{"compound": "dissociation of adsorbed MoO₂(acac) into adsorbed MoO₂ and adsorbed acetylacetonate on the (321) surface of Mo", "system": "acac: acetylacetonate", "method": "rev-vdW-DF2", "remark": "a lower path, on which other bonds change too, may exist; a much lower path may exist", "Mo-O distance in the transition state (breaking bond) [Å]": 2.74, "magnitude of the transition state's imaginary frequency (rigid slab) [cm-1]": 66, "net Bader charge on the adsorbate in the transition state [e]": -1.98, "zero-point correction to the forward barrier [eV]": 0.08}